Formula, Symmetry, Theory, Result
LiTlAgCl5, "C2/c, monoclinic", r2SCAN+rVV10, electric field gradient Vzz at Li 0.033 ×10²¹ V/m²; asymmetry parameter η of the Li EFG tensor 0.01; unsigned quadrupole coupling constant (QCC) of Li 0.032 MHz; highest Li NQR frequency 0.016 MHz; electric field gradient Vzz at Tl -6.76 ×10²¹ V/m²; asymmetry parameter η of the Tl EFG tensor 0.74
PrMg2Cu9, "P63/mmc, hexagonal", DFT-r2SCAN, n(Pr 5d) per atom summed over filled states 2.7; centre of gravity of the occupied Pr 5d states with respect to the Fermi energy -2.80 eV; n(Cu 3d) per atom summed over filled states 9.8; centre of gravity of the occupied Cu 3d states with respect to the Fermi energy -3.16 eV
FeSiF6, "P-1, triclinic", r2SCAN+U, n(Fe 3d) per atom summed over filled states 6.1; Fe 3d-band center vs. VBM (occupied states) -3.25 eV; n(Si 3p) per atom summed over filled states 0.6; Si 3p-band center vs. VBM (occupied states) -7.83 eV; n(F 2p) per atom summed over filled states 5.7; F 2p-band center vs. VBM (occupied states) -5.56 eV
Mg4Co7As6, Im-3m, DFT-r2SCAN, ε2^inter(3 eV) 12; ε2^inter(5 eV) 9.1
SnTeI6, "C2/m, monoclinic", r2SCAN+rVV10, N_5s(EF) of Sn in states/(eV·Sn atom) 0.052; N_5p(EF) of Sn in states/(eV·Sn atom) 0.012; N_5s(EF) of Te in states/(eV·Te atom) 0.003; N_5p(EF) of Te in states/(eV·Te atom) 0.060; N_5p(EF) of I in states/(eV·I atom) 0.032
C6H8BaO10S2, "P-1, triclinic", r2SCAN+SOC, VB spin splitting 0.00 meV; valence-band spin-splitting coefficient α 0.00 eV Å; spin splitting of the conduction band 0.00 meV; spin-splitting coefficient α for conduction electrons 0.00 eV Å
Ba2ZnAsP, Pmmn, r2SCAN+rVV10, mean Bader atomic volume of barium 28.2 Å³; mean Bader atomic volume of zinc 17.6 Å³; mean Bader atomic volume of arsenic 39.0 Å³; mean Bader atomic volume of phosphorus 34.5 Å³
AlSnPo, "R-3m, rhombohedral", DFT-HSE06, theoretical energy band gap 0.00 eV
Y2Ru5SnB2, P4/mbm, DFT-r2SCAN, D(EF) 0.76 per eV per atom
Sr2PtGa10, "I4/mmm, tetragonal", DFT-r2SCAN, density of states at the Fermi level with spin-orbit coupling 0.27 per eV per atom
La6Pd13Zn4, "Im-3m, cubic", DFT-r2SCAN, mean Bader atomic volume of lanthanum 21.2 Å³; mean Bader atomic volume of palladium 20.5 Å³; mean Bader atomic volume of zinc 16.0 Å³
CeGdCu2O2Se2, "P4mm, tetragonal", DFT-HSE06, theoretical energy band gap 2.36 eV
KSbP2Se6, "P21, monoclinic", DFT-HSE06, theoretical direct band gap 2.62 eV; theoretical Eg (with SOC) 2.48 eV; theoretical Eg^dir (with SOC) 2.58 eV
Mg3In2Ga2, "C2/m, monoclinic", DFT-r2SCAN, mean Bader atomic volume of magnesium 8.3 Å³; mean Bader atomic volume of indium 31.2 Å³; mean Bader atomic volume of gallium 31.5 Å³
Bi-V, -, r2SCAN+rVV10, D(EF) 0.62 per eV per atom
Pt4AlSi3, "Pm, monoclinic", DFT-r2SCAN, reflectance at 450 nm 47 %; reflectance at 550 nm 44 %; reflectance at 633 nm 44 %; reflectance at 650 nm 44 %
Sc2BrCl2, C2/m, r2SCAN+rVV10, n(Sc 3d) per atom summed over filled states 1.7; Sc 3d-band center vs. VBM (occupied states) -2.20 eV; n(Br 4p) per atom summed over filled states 5.3; Br 4p-band center vs. VBM (occupied states) -4.99 eV; n(Cl 3p) per atom summed over filled states 5.5; Cl 3p-band center vs. VBM (occupied states) -5.35 eV
C6H5NO7PbS, "P-1, triclinic", r2SCAN+rVV10, first-neighbor distance r(H–O) 0.98 Å; first-neighbor distance r(H–C) 1.08 Å; first-neighbor distance r(N–O) 1.23 Å; first-neighbor distance r(C–O) 1.31 Å; closest C–C contact distance 1.37 Å; first-neighbor distance r(O–S) 1.45 Å
Sr2Ni16Al, "R3m, rhombohedral", DFT-r2SCAN, volume 12.9 Å³/atom
RhPdPtSn, F-43m, DFT-r2SCAN, bare intraband plasma frequency ħω_p 4.91 eV; first (lowest) plasmon energy 17.15 eV; −ε1/ε2 at 633 nm 0.04; fraction of incident sunlight absorbed by an opaque specimen 41 %; daylight transmittance of a 10 nm film 25 %; average interband ε₂ between 800 and 2500 nm 36
La3Ni2, "C2/m, monoclinic", DFT-r2SCAN, closest Ni–Ni contact distance 2.73 Å; first-neighbor distance r(La–Ni) 2.79 Å
Cu2CdTe3O8Cl2, "P2/c, monoclinic", r2SCAN+rVV10, volume 16.4 Å³/atom
In3S4, "Fd-3m, cubic", DFT-r2SCAN, elastic constant C11 70.1 GPa; elastic constant C12 57.2 GPa; elastic constant C44 16.5 GPa
TiPtZn, "P63/mmc, hexagonal", DFT-r2SCAN, "relative change in magnetic moment per unit volumetric strain, (dM/M)/(dV/V) 2.93; hydrostatic bulk modulus 167 GPa"
Ni5Zn, "Cmmm, orthorhombic", DFT-r2SCAN, Drude plasma energy ħΩ_p 5.38 eV; RMS Fermi velocity 3.56 ×10⁵ m/s; electrical resistivity times electron MFP 8.14 ×10⁻¹⁶ Ω m²; lowest free-carrier plasma energy 5.13 eV; maximum Drude plasma frequency 5.52 eV; ρλ product along the best axis 7.37 ×10⁻¹⁶ Ω m²
La4Ge2Sb, "I-42d, tetragonal", DFT-r2SCAN, net spin magnetic moment including spin–orbit interaction 0.45 μB per formula unit
AgTeO4, "P21/c, monoclinic", DFT-r2SCAN, electron effective mass 0.99 m_e
Au2BiSb, "Pmmn, orthorhombic", r2SCAN+rVV10, reflectance at 450 nm 57 %; reflectance at 550 nm 61 %; reflectance at 633 nm 66 %; reflectance at 650 nm 66 %
Co4Ni4Ir, "I4/mmm, tetragonal", DFT-r2SCAN, Drude plasma energy ħΩ_p 5.49 eV; RMS Fermi velocity 3.53 ×10⁵ m/s; electrical resistivity times electron MFP 8.15 ×10⁻¹⁶ Ω m²; lowest free-carrier plasma energy 5.48 eV; maximum Drude plasma frequency 5.50 eV; ρλ product along the best axis 7.29 ×10⁻¹⁶ Ω m²
CsIn(HPO4)2, "P-1, triclinic", r2SCAN shifted to the HSE06 gap, "refractive index (589 nm, 7° from c) 1.61; refractive index n for 589 nm light polarised nearly normal to the b–c plane 1.62; refractive index at 589 nm for light polarized at 32° to b 1.63"
Rb2GdYS4, "P-3m1, trigonal", r2SCAN+rVV10, n(S 3p) per atom summed over filled states 4.9; S 3p-band center vs. VBM (occupied states) -1.33 eV
V2RhPd3, "Pmm2, orthorhombic", DFT-r2SCAN, mean Bader atomic volume of vanadium 10.0 Å³; mean Bader atomic volume of rhodium 16.2 Å³; mean Bader atomic volume of palladium 16.3 Å³